DFT results

ordered Hf0.5Zr0.5O2 (space group Cmmm, no. 65) by PET-OMat-S (machine-learned potential) → volume 12.9 Å³ per atom
InS, sheet by DFT (r2SCAN) → E_vac − E_VBM 6.61 eV
Sr2HfMoN4 (space group C2/m) by SevenNet-l3i5 (machine-learned potential) → volume 13.8 Å³ per atom
Cd3SSe2 (space group R3), +1% biaxial strain in the (0001) plane by DFT (PBEsol) → hole conductivity effective mass (directional harmonic mean) 0.194 m₀, ΔE vs. the undeformed cell 1.188 meV per atom, average of the two in-plane principal stresses (tension taken as positive) 0.842 GPa
V2YGdO8 (space group I-4m2, no. 119) by PBE+U → magnetic moment per atom 0.58 μ_B/atom
ordered Sc0.5Al0.25Ga0.25N (space group Cm, no. 8) by PET-OMat-S (machine-learned potential) → volume 10.4 Å³ per atom
ordered HgTe0.5S0.5 (space group R-3m, no. 166) by DFT (LDA) → volume 23.0 Å³ per atom
IrRu4W (space group Amm2, no. 38) by WC → mean density of states in a window of roughly ±0.2 eV centred on EF 0.821 states/eV per atom
SrZn2Sb2 (space group P-3m1), -3% uniaxial strain along [11-20] by SevenNet-l3i5 (machine-learned potential) → ΔE vs. the undeformed cell 3.697 meV per atom, axial stress under uniaxial loading (tensile positive) -1.379 GPa
Li4H3O3I (space group P21/m) by DFT (PBE) → B0 19 GPa
VGe2Sb (space group R3m, no. 160) by DFT (PBEsol) → ΔHf 0.16 eV/atom
KF (space group Fm-3m) by DFT (PBEsol) → calculated lowest direct bandgap 6.191 eV; vs experimental value: band gap 11.0 eV (rock-salt, approximate)